DFT results

hydrogenated amorphous silicon carbon nitride (SiCN:H) with 39 at.% H (model composition Si36N22C28H54), one Cl2 molecule, at the minimum-energy site of one simulation cell, centre 2.85 Å from the closest atom of the guest-free glass, closest contact Cl···H = 2.44 Å
functional: r2SCAN on r2SCAN+rVV10 geometries
remark: not checked against measurements; the glass is a bond-switching model; for the intact gas, which may also react with the glass
incorporation energy relative to the isolated gas species (negative if bound): -0.11 eV

Si28B24N54C8H10 model of amorphous SiBCN with 8 at.% hydrogen, one CO molecule, at the minimum-energy site of one simulation cell, centre 2.71 Å from the closest atom of the guest-free glass, closest contact C···H = 2.39 Å
functional: r2SCAN on r2SCAN+rVV10 geometries
remark: not checked against measurements; the glass is a bond-switching model; for the intact gas, which may also react with the glass
incorporation energy relative to the isolated gas species (negative if bound): -0.01 eV

Al2O3 (amorphous), one N2 molecule, at the minimum-energy site of one simulation cell, centre 2.16 Å from the closest atom of the guest-free glass, closest contact N···O = 2.36 Å
functional: r2SCAN on r2SCAN+rVV10 geometries
remark: not checked against measurements; a learned potential made the glass; for the intact gas, which may also react with the glass
incorporation energy relative to the isolated gas species (negative if bound): 1.25 eV

amorphous WN with one added Ti atom, seeded in the largest open-volume sites and relaxed, site-averaged
functional: DFT (r2SCAN)
remark: not checked against measurements; a learned potential made the glass
E_sol (ref. bulk Ti): -2.34 eV

titanium carbide (Fm-3m), point defect W_Ti, rich limits from the elemental reference phases or the onset of spontaneous vacancy formation, neglecting secondary compound phases
functional: optB86b-vdW on r2SCAN geometries
remark: not checked against measurements
solution energy of W under Ti-rich conditions, relative to bulk W: -0.19 eV
solution energy of W under C-rich conditions, relative to bulk W: -1.06 eV

amorphous AlN with one added Mg atom, charge +2, Fermi level at the gap centre, ⟨lowest-energy site⟩ averaged over the simulation cells
functional: HSE06 on r2SCAN geometries
remark: not checked against measurements; a learned potential made the glass; the glass settled further in some cells
insertion energy relative to an isolated Mg atom: -1.85 eV

interstitial Na impurity in carbon-doped silicon oxide (SiCOH) with 2 CH3 per 3 Si, charge +1, Fermi level at the gap centre, ⟨lowest-energy site⟩ averaged over the simulation cells
functional: r2SCAN+rVV10 on r2SCAN geometries
remark: not checked against measurements; the glass is a bond-switching model
E_sol (ref. bulk Na): -1.53 eV
insertion energy relative to an isolated Na atom: -2.66 eV

NbN (P-6m2), Cu on N's site, rich limits set by the pure elements or spontaneous vacancies, ignoring other compounds
functional: RPBE on r2SCAN geometries
remark: not checked against measurements
solution energy of Cu under Nb-rich conditions, relative to bulk Cu: 5.50 eV
solution energy of Cu under N-rich conditions, relative to bulk Cu: 7.41 eV